Simulation summary

| Compound | Symmetry | System | Theory | Remark | Result |
|---|---|---|---|---|---|
| diamond-cubic germanium | - | indium–indium defect pair (In_Ge–In_Ge), μ_tot(q = -1) = 1 μB, μ_tot(q = -2) = 0 μB | r2SCAN + one-dimensional multiphonon theory with HSE06 coupling | the pair isn't bound at some charges; one charge would lose its carrier to a band; the carrier changes its orbital on the way; such values missed their lab check badly, and real capture can be far faster | electron capture cross-section σn at 300 K via direct multiphonon emission, defect charge q = -1 before capture 3.7e-18 cm² |
| HZO | Pc, monoclinic | hafnium-site silver (Ag_Hf), μ_tot(q = -2) = 1 μB, μ_tot(q = -3) = 0 μB | r2SCAN + one-dimensional multiphonon theory with HSE06 coupling | such values missed their lab check badly, and real capture can be far faster | electron capture cross-section σn at 300 K via direct multiphonon emission, defect charge q = -2 before capture 5.1e-23 cm² |
| monoclinic hafnia | P2₁/c, monoclinic | carbon–vacancy defect pair (C_O–V_O), O sites: CN = 4 to Hf, d_avg = 2.20 Å, and CN = 3 to Hf, d_avg = 2.08 Å, M = 0 μB (q = +2), 1 μB (q = +1), metastable at q = +1 | HISS + one-dimensional multiphonon theory with HSE06 coupling | it has rearranged away from the named sites; one charge is never the lowest (negative U); one vibration describes it poorly; the carrier moves to other atoms on the way, and a lower barrier may exist; near or past the s-wave limit, so it only shows fast capture; such values missed their lab check badly, and real capture can be far faster | electron capture cross-section σn at 300 K via direct multiphonon emission, defect charge q = +2 before capture 2.1e-13 cm² |
| wurtzite aluminum nitride | - | calcium–vacancy defect pair (Ca_Al–V_Al), μ_tot(q = +2) = 2 μB, μ_tot(q = +1) = 1 μB | r2SCAN + one-dimensional multiphonon theory with HSE06 coupling | the same atoms are lower as another defect; such values missed their lab check badly, and real capture can be far faster | direct MPE hole capture cross section at 300 K (initial charge +1) 2e-19 cm² |
| wurtzite gallium(III) nitride | - | beryllium–calcium defect pair (Be_Ga–Ca_Ga), μ_tot(q = -1) = 1 μB, μ_tot(q = -2) = 0 μB | HISS + one-dimensional multiphonon theory with HSE06 coupling | the pair isn't bound at some charges; depends on where the coupling is taken; such values missed their lab check badly, and real capture can be far faster | electron capture cross-section σn at 300 K via direct multiphonon emission, defect charge q = -1 before capture 4.6e-24 cm² |
| rock-salt magnesia | - | magnesium-site iron (Fe_Mg), μ_tot(q = +2) = 4 μB, μ_tot(q = +1) = 5 μB | HSE06 + one-dimensional multiphonon theory | other routes probably dominate; such values missed their lab check badly, and real capture can be far faster | direct MPE hole capture cross section at 300 K (initial charge +1) 3.1e-24 cm²; direct MPE hole capture cross section at 450 K (initial charge +1) 3.8e-23 cm²; direct multiphonon hole capture coefficient at 300 K for the defect in charge state +1 2.4e-17 cm³/s; thermal activation energy of σp near 300 K, hole capture by the defect in charge state +1 0.17 eV |
| zinc-blende GaP | F-43m | Ti on Ga's site, net spin 0 μB at charge +1 and 1 μB at charge 0 | HSE06 + one-dimensional multiphonon theory | other routes probably dominate; depends on where the coupling is taken; such values missed their lab check badly, and real capture can be far faster | direct MPE hole capture cross section at 300 K (initial charge 0) 1.3e-21 cm²; direct MPE hole capture cross section at 150 K (initial charge 0) 2.5e-22 cm²; direct MPE hole capture cross section at 450 K (initial charge 0) 4.6e-21 cm²; direct multiphonon hole capture coefficient at 300 K for the defect in charge state 0 1.8e-14 cm³/s; thermal activation energy of σp near 300 K, hole capture by the defect in charge state 0 0.08 eV |
| cubic yttria | Ia3̄, cubic | yttrium vacancy (V_Y), Y site, CN = 6 (O), d_avg = 2.28 Å, M = 2 μB (q = +1), 1 μB (q = 0) | DD-r2SCAN + one-dimensional multiphonon theory with HSE06 coupling | the carrier changes its orbital on the way; the host also self-traps holes; from an extrapolated curve; such values missed their lab check badly, and real capture can be far faster | direct MPE hole capture cross section at 300 K (initial charge 0) 3.4e-15 cm² |
| α-quartz silicon dioxide | - | fluorine–tin defect pair (F_O–Sn_Si), M_tot = 1 μ_B at q = 0, M_tot = 0 μ_B at q = -1, metastable state at q = 0 | HSE06 + one-dimensional multiphonon theory | it has rearranged away from the named sites; one vibration describes it poorly; such values missed their lab check badly, and real capture can be far faster | electron capture cross-section σn at 300 K via direct multiphonon emission, defect charge q = 0 before capture 3.3e-21 cm²; electron capture cross-section σn at 150 K via direct multiphonon emission, defect charge q = 0 before capture 8.5e-22 cm²; electron capture cross-section σn at 450 K via direct multiphonon emission, defect charge q = 0 before capture 1.4e-20 cm²; electron capture coefficient Cn at 300 K by direct multiphonon capture, initial charge state 0 5.5e-14 cm³/s; Ea of the electron capture cross section around 300 K, defect initially in charge state 0 0.08 eV |
| c-silicon | - | gold–carbon defect pair (Au_Si–Cᵢ), μ_tot(q = 0) = 1 μB, μ_tot(q = -1) = 0 μB | DD-r2SCAN + one-dimensional multiphonon theory with HSE06 coupling | the spin is unsure; the same atoms are lower as another defect; may be a broken-symmetry spin state; from an extrapolated curve; other routes probably dominate; such values missed their lab check badly, and real capture can be far faster | electron capture cross-section σn at 300 K via direct multiphonon emission, defect charge q = 0 before capture 6.6e-24 cm² |
| ZnTe | F-43m | interstitial H, net spin 0 μB at charge +1 and 1 μB at charge 0 | HISS + one-dimensional multiphonon theory with HSE06 coupling | one charge is never the lowest (negative U); other routes probably dominate; such values missed their lab check badly, and real capture can be far faster | direct MPE hole capture cross section at 300 K (initial charge 0) 2.8e-24 cm² |
| cuprite copper(I) oxide | - | oxygen-site chlorine (Cl_O), M_tot = 1 μ_B at q = 0, M_tot = 0 μ_B at q = -1, metastable state at q = 0 | r2SCAN + one-dimensional multiphonon theory with HSE06 coupling | it has rearranged away from the named sites; one charge is never the lowest (negative U); such values missed their lab check badly, and real capture can be far faster | electron capture cross-section σn at 300 K via direct multiphonon emission, defect charge q = 0 before capture 4.3e-19 cm² |
| IGZO | P2/m, monoclinic | tungsten–zinc defect pair (W_In–Zn_Ga), with an ordered cation distribution, In sublattice site surrounded by 6 O at 2.19 Å on average, net spin moment 0 μB when the charge is +2 and 1 μB when it is +1 | r2SCAN + one-dimensional multiphonon theory with HSE06 coupling | from an extrapolated curve; such values missed their lab check badly, and real capture can be far faster | electron capture cross-section σn at 300 K via direct multiphonon emission, defect charge q = +2 before capture 2.9e-16 cm² |
| beta-gallium(III) oxide | - | gallium-site strontium (Sr_Ga), Ga site, CN = 6 (O), d_avg = 2.00 Å, M = 1 μB (q = 0), 0 μB (q = -1) | HSE06 + one-dimensional multiphonon theory | the same atoms are lower as another defect; the carrier changes its orbital on the way; the host also self-traps holes; from an extrapolated curve; near or past the s-wave limit, so it only shows fast capture; such values missed their lab check badly, and real capture can be far faster | direct MPE hole capture cross section at 300 K (initial charge -1) 1.2e-13 cm²; direct MPE hole capture cross section at 150 K (initial charge -1) 2.7e-13 cm²; direct MPE hole capture cross section at 450 K (initial charge -1) 7.1e-14 cm²; direct multiphonon hole capture coefficient at 300 K for the defect in charge state -1 7.3e-07 cm³/s; thermal activation energy of σp near 300 K, hole capture by the defect in charge state -1 -0.03 eV |
| HfSiO4 | I41/amd | B on Si's site, net spin 2 μB at charge +1 and 1 μB at charge 0 | r2SCAN + one-dimensional multiphonon theory with HSE06 coupling | the same atoms are lower as another defect; one charge would lose its carrier to a band; from an extrapolated curve; such values missed their lab check badly, and real capture can be far faster | direct MPE hole capture cross section at 300 K (initial charge 0) 3.1e-18 cm² |
| zinc-blende cadmium telluride | - | cadmium-site copper (Cu_Cd), μ_tot(q = 0) = 1 μB, μ_tot(q = -1) = 0 μB | r2SCAN + one-dimensional multiphonon theory with HSE06 coupling | from an extrapolated curve; near or past the s-wave limit, so it only shows fast capture; such values missed their lab check badly, and real capture can be far faster | direct MPE hole capture cross section at 300 K (initial charge -1) 4.2e-14 cm² |
| tetragonal SrTiO3 | I4/mcm | Rh on Ti's site, net spin 3 μB at charge +2 and 2 μB at charge +1 | HISS + one-dimensional multiphonon theory with HSE06 coupling | depends on the cell's size; may include a distortion of the host itself; such values missed their lab check badly, and real capture can be far faster | direct MPE hole capture cross section at 300 K (initial charge +1) 8.9e-16 cm² |
| anatase TiO2 | I41/amd | Ni on Ti's site, net spin 0 μB at charge 0 and 1 μB at charge -1 | HISS + one-dimensional multiphonon theory with HSE06 coupling | the same atoms are lower as another defect; the host also self-traps holes; other routes probably dominate; such values missed their lab check badly, and real capture can be far faster | direct MPE hole capture cross section at 300 K (initial charge -1) 1.6e-17 cm² |
| monoclinic zirconium dioxide | P2₁/c, monoclinic | zirconium self-interstitial (Zrᵢ), μ_tot(q = +2) = 0 μB, μ_tot(q = +1) = 1 μB | HISS + one-dimensional multiphonon theory with HSE06 coupling | a lower electronic state was found; near or past the s-wave limit, so it only shows fast capture; such values missed their lab check badly, and real capture can be far faster | electron capture cross-section σn at 300 K via direct multiphonon emission, defect charge q = +2 before capture 2.3e-14 cm² |
| 4H-silicon carbide | - | boron–vacancy defect pair (B_C–V_Si), at the hexagonal Si site and the quasi-cubic C site, total magnetic moment 1 μB (charge 0) and 2 μB (charge -1), metastable state of charge 0 | r2SCAN + one-dimensional multiphonon theory with HSE06 coupling | the same atoms are lower as another defect; may be a broken-symmetry spin state; other routes probably dominate; such values missed their lab check badly, and real capture can be far faster | direct MPE hole capture cross section at 300 K (initial charge -1) 4.8e-15 cm² |
| ZrSiO4 | I41/amd | vacancy of Zr, net spin 0 μB at charge -2 and 1 μB at charge -3 | r2SCAN + one-dimensional multiphonon theory with HSE06 coupling | a lower electronic state was found; one charge is never the lowest (negative U); the carrier changes its orbital on the way; one vibration describes it poorly; from an extrapolated curve; near or past the s-wave limit, so it only shows fast capture; such values missed their lab check badly, and real capture can be far faster | direct MPE hole capture cross section at 300 K (initial charge -3) 2.2e-12 cm² |
| rutile GeO2 | P42/mnm | As on Ge's site, net spin 1 μB at charge 0 and 0 μB at charge -1 | HISS + one-dimensional multiphonon theory with HSE06 coupling | one charge is never the lowest (negative U); near or past the s-wave limit, so it only shows fast capture; such values missed their lab check badly, and real capture can be far faster | electron capture cross-section σn at 300 K via direct multiphonon emission, defect charge q = 0 before capture 1.5e-13 cm² |
| alpha-aluminum oxide | - | oxygen-site fluorine (F_O), μ_tot(q = +1) = 0 μB, μ_tot(q = 0) = 1 μB | DD-r2SCAN + one-dimensional multiphonon theory with HSE06 coupling | one charge is never the lowest (negative U); from an extrapolated curve; other routes probably dominate; such values missed their lab check badly, and real capture can be far faster | electron capture cross-section σn at 300 K via direct multiphonon emission, defect charge q = +1 before capture 1.4e-15 cm² |
| A-lanthana | - | lanthanum-site titanium (Ti_La), M_tot = 1 μ_B at q = 0, M_tot = 0 μ_B at q = -1, metastable state at q = -1 | HSE06 + one-dimensional multiphonon theory | a lower electronic state was found; from an extrapolated curve; such values missed their lab check badly, and real capture can be far faster | electron capture cross-section σn at 300 K via direct multiphonon emission, defect charge q = 0 before capture 6.3e-16 cm²; electron capture cross-section σn at 150 K via direct multiphonon emission, defect charge q = 0 before capture 7.5e-17 cm²; electron capture cross-section σn at 450 K via direct multiphonon emission, defect charge q = 0 before capture 1.6e-15 cm²; electron capture coefficient Cn at 300 K by direct multiphonon capture, initial charge state 0 7.2e-09 cm³/s; Ea of the electron capture cross section around 300 K, defect initially in charge state 0 0.07 eV |